Computed values

We ran r2SCAN with a full core hole on an O atom (of a hydroxyl; neighbours In at 2.07 Å (which has 6 O), In at 2.26 Å (6 O); H at 0.984 Å; 0.98 Å from the defect) at interstitial H (charge +1; as a hydroxyl; nearest metals Ga at 2.4 Å, In at 2.6 Å, In at 2.9 Å, In at 3.1 Å and In at 3.3 Å) in amorphous mixed oxide of indium, gallium and zinc in the atomic proportions 10:1:1 (remark: such values missed their lab check; a learned potential made the glass; includes a lasting rearrangement of the glass) and found that its shift of the onset of the O K-edge absorption (relative to the same atom without the defect) is 2.21 eV and its shift of the centroid of the O K-edge absorption (relative to the same atom without the defect) is 1.06 eV. When an O atom (of a hydroxyl; neighbours Ga at 1.90 Å (which has 4 O), Ga at 2.15 Å (5 O); H at 0.970 Å; 0.97 Å from the defect) at interstitial H (charge +1; as a hydroxyl; nearest metals Ga at 2.4 Å, Ga at 2.6 Å, Ga at 2.6 Å, Ga at 3.1 Å and Ga at 3.4 Å) in glassy Ga2O3 is calculated with LAK with a full core hole on r2SCAN geometries (remark: such values missed their lab check; a learned potential made the glass; includes a lasting rearrangement of the glass), the shift of the onset of the O K-edge absorption (relative to the same atom without the defect) is 1.49 eV and the shift of the centroid of the O K-edge absorption (relative to the same atom without the defect) is 0.49 eV. When the O atom (of those within 4 Å) whose 1s level changes most at an O vacancy (charge 0) in glassy InGaZnO4 is calculated with r2SCAN with a full core hole (remark: such values missed their lab check; a learned potential made the glass; some sites may ionize in a larger cell; some sites include a lasting rearrangement of the glass), the shift of the onset of the O K-edge absorption (relative to the same atom without the defect, mean over the 3 sites where it's bonded to 2 In and 2 Zn) is -0.11 eV, the shift of the onset of the O K-edge absorption (relative to the same atom without the defect, mean over the 3 sites where it's bonded to 3 In and 1 Ga) is -0.42 eV, the shift of the onset of the O K-edge absorption (relative to the same atom without the defect, mean over the 4 sites where it's bonded to 1 In and 2 Ga) is -0.67 eV, the shift of the onset of the O K-edge absorption (relative to the same atom without the defect, mean over the 7 sites where it's bonded to 1 In, 1 Ga and 1 Zn) is -0.28 eV, the shift of the onset of the O K-edge absorption (relative to the same atom without the defect, mean over the 5 sites where it's bonded to 1 In, 1 Ga and 2 Zn) is -0.12 eV and the shift of the onset of the O K-edge absorption (relative to the same atom without the defect, mean over the 4 sites where it's bonded to 1 In and 3 Zn) is -0.19 eV. When an O atom (neighbours Ga at 1.90 Å (which has 3 O), Ga at 1.91 Å (4 O), Zn at 2.17 Å (5 O), In at 2.19 Å (5 O); 2.96 Å from the defect) at an O vacancy (charge 0; the missing O was bonded to 1 In and 2 Ga; nearest metals Ga at 1.5 Å, Ga at 1.6 Å, In at 2.7 Å, Zn at 3.3 Å and In at 3.5 Å) in amorphous mixed oxide of indium, gallium and zinc in the atomic proportions 1:3:2 is calculated with r2SCAN with a full core hole (remark: such values missed their lab check; a learned potential made the glass), the shift of the onset of the O K-edge absorption (relative to the same atom without the defect) is -0.39 eV and the shift of the centroid of the O K-edge absorption (relative to the same atom without the defect) is 0.04 eV.